At the r2SCAN+rVV10 level, the reaction Si-C + HBr → Si-Br + H-C of one molecule with one Si-C bond in hydrogenated amorphous silicon carbide (a-SiC:H, 42 at.% H, Si<sub>40</sub>C<sub>44</sub>H<sub>60</sub> cell) (for cleavage of one typical Si–C bond of length 1.88 Å, Si center bound to 4 C, departing C bound to 2 H and 2 Si, angles at C of 107°, 108° and 111° to the bond) (remark: barely checked against measurements; the glass is a bond-switching model; probably about 0.2 eV too low, to judge by coupled cluster on molecules; a higher saddle may lie on the way) shows a barrier height ΔE‡ relative to the infinitely separated molecule and glass of 2.03 eV and an E<sub>a</sub> (from the molecule's lowest state next to the bond) of 2.33 eV.

At the RPBE level, the Re self-interstitial (Re<sub>i</sub>) in intermetallic Al<sub>6</sub>Re (Cmcm, No. 63) (remark: the same calculation in r2SCAN missed its lab check on diffusion in compounds; a lower path may exist) shows a migration energy along a of 1.22 eV, a diffusion activation energy Q along the a axis, defect formation plus migration, stoichiometric composition at 300 °C of 3.89 eV, a migration energy along the b axis of 1.38 eV, an E<sub>f</sub> + E<sub>m</sub> for diffusion along [010], stoichiometric crystal at 300 °C of 4.05 eV, a migration barrier along c of 1.72 eV and a c-axis diffusion activation energy Q, E<sub>f</sub> + E<sub>m</sub>, stoichiometric composition at 300 °C of 4.39 eV.

According to LAK with a full core hole on r2SCAN geometries, an O atom (neighbours In at 1.97 Å (which has 5 O), In at 2.10 Å (6 O), In at 2.20 Å (5 O)) in a-InGaZnO (In:Ga:Zn = 10:1:1) (defect-free, melt-quenched sample 5, broadened by 1 eV, energy scale aligned to the experimental peak of ZnO) (remark: not checked against measurements; a learned potential made the glass) has a σ<sub>peak</sub> (O K-edge absorption, 1st of 4 peaks) of 0.70 Mb, a cross section at the 2nd of 4 maxima in the O K-edge NEXAFS of 0.63 Mb, a peak absorption cross section σ<sub>peak</sub> at the oxygen K edge (3rd peak out of 4) of 0.70 Mb and an oxygen K-edge X-ray absorption cross section at peak 4 of 4 of 0.56 Mb.

According to r2SCAN, an O atom (bonded to 1 In and 3 Zn; 3.99 Å from the defect) at interstitial H (charge -1; as H on metal; nearest metals Zn at 1.7 Å, Zn at 1.7 Å, Zn at 2.9 Å, Zn at 3.1 Å and Zn at 3.2 Å) in amorphous indium zinc oxide with an atomic In:Zn ratio of 1:5 (remark: such values missed their lab check; a learned potential made the glass; usually not the lowest form at this charge) has a C_Q(¹⁷O) of 3.22 MHz and an EFG asymmetry parameter η of 0.32.

According to PBEsol on HSE06 geometries, an Ag atom occupying a Si lattice site (Ag<sub>Si</sub>) in 4H-SiC (P6<sub>3</sub>mc, No. 186) (4H polytype, charge -2, spin 1/2, on the hexagonal site of Si, about C1 symmetry, nucleus: Ag with 4 C at 2.14 to 2.16 Å, part of the defect, 2.15 Å from the atom with the most spin) has a site spin magnetisation (Voronoi-cell integration) of 0.187 electrons.

At the DD-PBE0 on HSE06 geometries level, a Pd atom occupying a Mg lattice site (Pd<sub>Mg</sub>) in magnesium oxide (MgO) (Fm-3m, No. 225) (charge -1, spin 1/2, about D4h symmetry, nucleus: Mg with 6 O at 2.09 to 2.13 Å, 2.95 Å from the atom with the most spin, mean of 4 alike) shows a ²⁵Mg quadrupolar coupling constant C<sub>Q</sub> of -1.61 MHz and a site spin magnetisation (Voronoi-cell integration) of -0.002 electrons.

At the transition-state theory on RPBE with r2SCAN+rVV10's prefactor level, a single Co adatom on the Ta_0.75Sb_0.25 top layer of Ta(110) (remark: not checked against measurements; the adatom is metastable, as it's lower once it enters or rearranges the surface; the adatom is partly embedded, or the surface buckles under it; functionals disagree on its spin; the added element's arrangement is assumed) shows a single-path hopping rate in the most favourable direction at 25 °C of 0.075 s⁻¹, a single-path hopping rate in the most favourable direction at 100 °C of 45 s⁻¹, a single-path hopping rate in the most favourable direction at 250 °C of 64000 s⁻¹ and a single-path hopping rate in the most favourable direction at 400 °C of 3.6e+06 s⁻¹.

At the r2SCAN with semicore states level, an O atom (bonded to 2 In and 2 Zn at 1.96 to 2.16 Å) in amorphous indium zinc oxide with an atomic In:Zn ratio of 1:2 (defect-free quenched configuration #4) (remark: such values missed their lab check; a learned potential made the glass) shows a C_Q(¹⁷O) of 0.76 MHz.

At the HSE06//r2SCAN+rVV10 level, the reaction HF(g) → HF(surface, split or whole) on α-quartz SiO<sub>2</sub>(0001) surface bearing 9.7 F/nm², after uptake of 5.6 HF/nm² (simulation cell with a 1.44 nm² cross-section parallel to the surface) (remark: not checked against measurements; a rebuilt layer, which a real surface needn't reach) shows a mean energy of reaction for building up this coverage from zero of -0.47 eV and an incremental reaction energy, averaged from 4.2 per nm² up to this coverage of -0.50 eV.

At the HSE06 on r2SCAN+rVV10 geometries level, a perovskite cell of 8 BaTiO<sub>3</sub> units with 4 of its barium atoms replaced by lead (one SQS realization, zero-stress geometry, s.g. P42mc) (remark: not checked against measurements) shows a theoretical E<sub>gap</sub> of 3.17 eV.

According to r2SCAN, an O atom (bonded to 3 Ga; 3.72 Å from the defect) at an O vacancy (charge 0; the missing O was bonded to 3 Ga; nearest metals Ga at 1.4 Å, Ga at 1.5 Å, Ga at 2.3 Å, Ga at 3.3 Å and Ga at 3.3 Å) in amorphous Ga<sub>2</sub>O<sub>3</sub> (remark: such values missed their lab check; a learned potential made the glass) has a C_Q(¹⁷O) of 6.87 MHz and an EFG asymmetry parameter η of 0.42.

According to r2SCAN ΔSCF on r2SCAN+rVV10 geometries, an I atom (in HfI3; bonded to Hf; accepting an H bond from O; one of 3 alike) of the adsorbed product of the step O-H* + HfI4 → O-HfI3* + HI on hydroxylated α-Al2O3(0001), with 15.3 bridging OH per nm² (coverage 0.73 per nm²) (remark: not checked against measurements; the product may have lower forms) has an I 3d5/2 binding energy shift relative to I bonded to Hf in gas-phase HfI<sub>4</sub> of -2.95 eV, an I 3d5/2 BE shift, initial-state part (reference: I bonded to Hf in gas-phase HfI<sub>4</sub>) of -2.25 eV and an I 3d5/2 core-level shift minus its initial-state part, relative to I bonded to Hf in gas-phase HfI<sub>4</sub> of -0.70 eV.

According to rev-vdW-DF2, Al(N(CH3)2)(dmap) adsorbed on Al/Cu-terminated η2-CuAl(001) (axes b < c < a) (dmap: 1-dimethylamino-2-propoxide) has a q<sub>Bader</sub>(ads) of -0.75 e, a work function shift on adsorption at 1 adsorbate per 1.48 nm² of -1.62 eV and an ω<sub>max</sub> of the adsorbate (harmonic) of 3046 cm⁻¹.

According to optB88-vdW//rev-vdW-DF2, HCOO adsorbed on Ru(0001) precovered with 1.3 dmbd per nm² (1.59 nm² cell, dmbd: 2,3-dimethylbutadiene) (remark: the same calculation in rev-vdW-DF2 missed its lab check on clean surfaces) has a ΔE<sub>form</sub> with H<sub>2</sub>O, CH<sub>4</sub> and H<sub>2</sub> gases as the energy reference of 0.43 eV.

At the HSE06 level, a single O vacancy near where Al<sub>2</sub>O<sub>3</sub> meets the As-terminated (001) face of GaAs (2.2 Å inside the amorphous Al<sub>2</sub>O<sub>3</sub> layer from interface 1, the top As-terminated (001) GaAs face, 4 Al neighbours bonded) (remark: one site in one model) shows a total spin magnetisation in charge state +2 of 0.00 μB and a smallest Al-Al interatomic distance across the vacant site (charge state +2) of 2.95 Å.

According to r2SCAN, an O–Sn defect pair (O<sub>P</sub>–Sn<sub>In</sub>) in zinc blende InP (F-43m, No. 216) (charge 0, C3v symmetry, local vibrational mode: the highest of 2, 2-fold degenerate) has a KE(defect O)/KE(mode) of 0.91.

According to LDA, 2L MgI<sub>2</sub> with antiparallel AbC-AcB stacking order (site letters run upward through the stack, cations lowercase and anions uppercase) (remark: not checked against measurements) has a vdW gap d<sub>vdW</sub> (atomic plane to atomic plane) of 3.386 Å, an electrostatic potential difference (vacuum above minus vacuum below) of 8.0 mV, an in-plane rigid-layer mode frequency of 13.3 cm⁻¹, an interlayer breathing frequency ω<sub>LB</sub> in the rigid-layer model of 26.4 cm⁻¹ and an atom-averaged electrostatic potential of the upper layer minus that of the lower layer of 7.7 mV.

According to rev-vdW-DF2//r2SCAN+rVV10, the reaction Me* + H* → CH4 (ligand's removal by adsorbed hydrogen; following CH4 → Me* + H*) on bare Co(0001) (0.84 nm² cell) (remark: not checked against measurements; a higher saddle may lie on the way) has an activation energy E<sub>a</sub> of 1.08 eV and a barrier for the back reaction of the adsorbed products of 1.01 eV.

At the HSE06 level, a near-interfacial (V_O + H) defect in the a-Al<sub>2</sub>O<sub>3</sub>/bixbyite In<sub>2</sub>O<sub>3</sub>(001) heterostructure (at a depth of 0.0 Å in amorphous Al<sub>2</sub>O<sub>3</sub> from interface 2) (remark: one site in one model; the passivant doesn't stay bonded at the defect) shows a total spin magnetisation in charge state +3 of 0.00 μB, a shortest bond distance from the H atom, to a neighbouring O, charge state +3 of 0.982 Å and an IAO charge of the H atom, charge state +3 of 0.39 e.

At the DD-PBE0 on HSE06 geometries level, a Hg atom occupying a Sn lattice site (Hg<sub>Sn</sub>) in rutile SnO<sub>2</sub> (P4<sub>2</sub>/mnm, No. 136) (charge 0, spin 1, about D2h symmetry, nucleus: Sn with 6 O at 2.04 to 2.07 Å, 3.23 Å from the atom with the most spin, mean of 2 alike) (remark: the isotropic part lacks core polarization) shows an isotropic component of the tin-119 hyperfine tensor of 128 MHz and an A<sub>dip</sub>(¹¹⁹Sn) (A∥ = A<sub>iso</sub> + 2A_dip) of -1.43 MHz.

At the r2SCAN ΔSCF level, an In atom (neighbours O at 2.15, 2.16, 2.26, 2.26, 2.29 and 2.35 Å; nearest metal In at 3.12 Å) in amorphous indium zinc oxide with an atomic In:Zn ratio of 2:1 (defect-free quenched configuration #5) (remark: not checked against measurements; a learned potential made the glass) shows a XPS chemical shift ΔE<sub>b</sub> of the In 3d level relative to its mean in the defect-free film of 0.19 eV.

According to r2SCAN, N on Si's site next to interstitial Ni in diamond cubic Si (Fd-3m) (net spin 0 μB at charge +1 and 1 μB at charge 0, in a metastable form at charge 0) (remark: such values missed their lab check) has an emission bandwidth at 0 K for electron capture by a center of charge +1 of 0.10 eV.

According to r2SCAN + Kubo-Greenwood on PBEsol geometries, a-Ti<sub>48</sub>Si<sub>12</sub>N<sub>40</sub> (static configuration from a melt quench) (remark: this method missed its lab check on glasses; quenched so fast that a real film may be bonded otherwise; a learned potential made the glass) has a residual resistivity ρ<sub>0</sub> of 259 μΩ-cm.

At the r2SCAN level, molybdenum interstitial in amorphous Ga<sub>2</sub>O<sub>3</sub> (ground-state site in each structural model, averaged over models) (remark: not checked against measurements; a learned potential made the glass; charge or spin leaves the guest in some cells) shows a trap level E<sub>t</sub> − E<sub>v</sub> (5+/4+) of 1.11 eV and a trap level E<sub>t</sub> − E<sub>v</sub> (4+/3+) of 1.48 eV.